monoclinic (P21/c) HfO2 with Sr on 6.25% of the cation sites and W on 6.25% of the cation sites, stress-free, one quasi-random Hf28Sr2W2O64 cell by DFT (PBEsol) => mean static relative permittivity at constant strain 20.3, ε_min^S (static, smallest principal value) 16.5, median principal value of the static relative permittivity tensor, constant strain 21.3, largest eigenvalue of the static dielectric tensor at fixed strain 23.0
three-pulse thermal ALD process for Mo5Si3 with MoBr4 first, SiHCl3 second and H2 third on Si-terminated Mo5Si3(110), doses: 10 Pa for 2 s then 100 Pa for 10 s then 100 Pa for 10 s, with 5 s purges by a mean-field microkinetic model on r2SCAN+rVV10//rev-vdW-DF2 (worse than guessing on published processes) (remark: this model missed its lab check; growth from the precursor alone may be false; some by-products' volatility is assumed; no growth of Mo5Si3; that may be false, as this functional puts deposition too far uphill) => net GPC (Mo, 100 °C) 0.00 atoms/nm², net GPC (Si, 100 °C) 0.00 atoms/nm², net GPC (Mo, 200 °C) 0.00 atoms/nm², net GPC (Si, 200 °C) 0.00 atoms/nm², net GPC (Mo, 300 °C) 0.00 atoms/nm², net GPC (Si, 300 °C) 0.00 atoms/nm²
the aqueous cleavage of the Si-N bond of SiF3-NHSi(NH2)3 (a cluster model of silicon nitride) by HF, 3 further explicit waters, etchant at 1 mol/L, associative path by ωB97M-V/C-PCM//B3LYP-D4 (remark: this method missed its lab check; another path, with a much lower barrier, may be taken instead; ωB97M-V's Si-N barriers are far below those from measured etch rates) => maximum Gibbs energy rise from the reactants or any minimum to a later transition state at 25 °C 45.6 kJ mol⁻¹, log10 of the per-bond transition state theory rate in s⁻¹ at 25 °C in 1 M etchant 4.8
hydroxylated (-111) facet of m-HfO2 bearing 2.3 terminal and 2.3 bridging OH groups plus 2.3 adsorbed H2O per nm², surface O atom (bonded to 2 H and Hf; donating an H bond to F; 0.2 Å below the adsorbate-free surface's top heavy atom) beside reacted hexafluorobutadiene (split into F (on Hf) and C4F5 (on O)), coverage 0.76 per nm² by HSE06 ΔSCF on r2SCAN+rVV10 geometries (remark: its lab check passed, but had no case like this; other products may be lower) => O 1s binding energy (referenced to the vacuum level of the adsorbate-free surface, calibrated to one measured line) 538.92 eV, ΔEB(O 1s) relative to the substrate line 4.20 eV
clean (111) surface of aluminum, Cl atom (in Cl3Ti; bonded to Ti, and to Al of the surface; one of 2 alike) of the adsorbed product of the step TiCl4 → TiCl3* + Cl*, coverage 0.91 per nm² by PBEsol ΔSCF on r2SCAN+rVV10 geometries (remark: its lab check passed, but had no case like this; the product may have lower forms) => Cl 2p3/2 core-level binding energy relative to EF (calibrated against one experimental peak) 199.01 eV
indium gallium oxide (amorphous, 2 In per 1 Ga), H that isn't a hydroxyl's at an O vacancy holding one H (charge 0; with one electron trapped on metals) by LAK on r2SCAN geometries (remark: not checked against measurements; a learned potential made the glass; such forms are almost never the stable ones; most sites may ionize in a larger cell; some sites aren't minima in HSE06; some sites have a separate and much higher structure than the next lower charge's) => site-averaged isotropic hyperfine constant of ¹H (6 sites) 45 MHz, ¹H isotropic hyperfine coupling a_iso (lowest of 6 sites) 24 MHz, highest ¹H isotropic hyperfine coupling A_iso among 6 sites 96 MHz, variability (1 SD) of the Fermi contact term of the ¹H hyperfine interaction across 6 sites 32 MHz
SnF4(001) slab, reaction Sn* + 4 F* + HBr(g) → Sn vacancy + SnF3Br(g) + HF(g) at a top Sn atom (originally bonded to 6 F), 1.65 nm² cell by ωB97M-V//r2SCAN+rVV10 (remark: r2SCAN+rVV10 missed its lab check on which materials etch) => ΔE_overall per atom removed 3.66 eV
surface step CH3N(CH)CH3* → N(CH3)2* + CH* on aluminum/copper-terminated θ-CuAl2(101) by harmonic transition-state theory on RPBE//rev-vdW-DF2 => 200 °C forward rate constant, log10(k/s⁻¹) 6.2, 300 °C forward rate constant, log10(k/s⁻¹) 7.5, 400 °C forward rate constant, log10(k/s⁻¹) 8.5, log10 kb (s⁻¹ per site, unit coverages) at 300 °C 1.8
SiO2(101) (α-cristobalite) terminated by 2.4 OH and 2.4 trimethylsilyloxy groups per nm², band of the antisymmetric C-H stretch of CH3 bonded to Si (4 modes per cell) at the reacting site before the step O-H* + SiMe3(NMe2) → O-SiMe3* + HNMe2, 1.6 nm² cell by DFT (PBEsol) (remark: one of several forms of this termination) => mean bond length ⟨r⟩ of the stretching bonds 1.103 Å
hexagonal La2O3, Cr_La defect, charge -2, spin 5/2, about C1 symmetry, nucleus: La with 7 O at 2.39 to 2.76 Å, 5.4 Å from the atom with the most spin by r2SCAN on HSE06 geometries (remark: this charge is never the stable one; the ground state is unsure) => net unpaired spin inside the atomic Voronoi polyhedron 0.005 electrons
amorphous phase of In-Ga-Zn-O with 2:1:3 cation stoichiometry, O atom (bonded to 1 In and 2 Zn; 2.81 Å from the defect) at interstitial H (charge -1; as a hydroxyl; nearest metals Zn at 2.2 Å, In at 2.4 Å, In at 2.6 Å, Zn at 2.7 Å and Zn at 2.8 Å) by HSE06 on r2SCAN geometries (remark: such values missed their lab check; a learned potential made the glass; it may ionize in a larger cell; metals trap two of the electrons, and in HSE06 such forms are almost never as stable as charge +1) => electric quadrupole coupling constant C_Q of the O-17 nucleus 4.19 MHz
monoclinic ZrO2 (P21/c), Ti on Zr's site, charge -1, spin 1/2, about C1 symmetry, nucleus: O with 1 Ti at 2.03 Å and 2 Zr at 2.04 to 2.11 Å, 2.03 Å from the atom with the most spin by HSE06 hybrid DFT => isotropic ¹⁷O HFCC 4.49 MHz, ¹⁷O dipolar hyperfine coupling T (A∥ = a_iso + 2T) -1.80 MHz, e²qQ/h for ¹⁷O -1.12 MHz, EFG asymmetry parameter η 0.61, net unpaired spin inside the atomic Voronoi polyhedron 0.013 electrons, s-orbital spin population in the atom's PAW sphere -0.001 electrons
tetragonal ordered AlSb0.5As0.5 (P-4m2), B_i defect, an ordered alloy by DD-RSH-CAM => shortest B–Al bond length, q = +1 1.99 Å, shortest B–As bond length, q = 0 1.92 Å, shortest B–As bond length, q = -1 1.96 Å
4H-SiC, Al_Si–Cl_C pair, in its lowest form at each charge by HSE06 hybrid DFT (remark: not checked against measurements) => defect relaxation volume in charge state +1 at EF = E_VBM 13.7 Å^3, Ω_rel for q = +1 with EF at the conduction-band minimum 14.1 Å^3, dE_f/dε_∥ ((001) biaxial strain, tension positive, charge state +1, EF = E_VBM) -447 meV/%, strain sensitivity of the defect formation energy under [100] uniaxial tensile stress, signed minimum over orientations (q = +1, Fermi level at VBM) -184 meV/%, max ∂E_form/∂ε for [100] uniaxial stress, tension positive, maximum taken over orientations, charge state q = +1, εF = VBM -162 meV/%
Si3H8* → SiH3SiHSiH3* + H* on Si-terminated CoSi2(111) with 3.4 EtCp nm⁻² preadsorbed, 1.49 nm² cell by harmonic transition-state theory on RPBE//rev-vdW-DF2 (remark: the layer has a lower arrangement that the search missed) => decadic logarithm of the reactive sticking coefficient at 300 °C in the absence of blocking by the layer -36.2
SnF3-NHSn(OH)3 + H2O2 reaction (aq, Sn–N cleavage, O–O retained, cluster model of oxidized Sn nitride surface), 3 further explicit waters, etchant at 1 mol/L, a path on which the metal first binds the new group by ωB97M-V/C-PCM//B3LYP-D4 (remark: this method missed its lab check; includes the metal's uptake of water; the metal may hold too few waters; forms with a further bridge, which can be much lower, were left out) => G(reactant complex) − G(separated reactants) at 25 °C -167.2 kJ mol⁻¹, first transition-state free energy referenced to the reactants at infinite separation (tin–oxygen bond formation, 25 °C) -126.9 kJ mol⁻¹, Gibbs free energy at 25 °C of intermediate Int1 (after the metal binds a new ligand other than water, before bond cleavage) referenced to the infinitely separated reactants -177.5 kJ mol⁻¹, Gibbs free energy change from the isolated reactants to the second transition state (hydrogen transfer) at 25 °C -149.4 kJ mol⁻¹, Gibbs energy of the 2nd intermediate with respect to the infinitely separated reactants at 25 °C (bond retained, new group other than water coordinated to the metal) -172.7 kJ mol⁻¹, G(TS3, Sn-N breaking) − ΣG(isolated reactants) at 25 °C -90.9 kJ mol⁻¹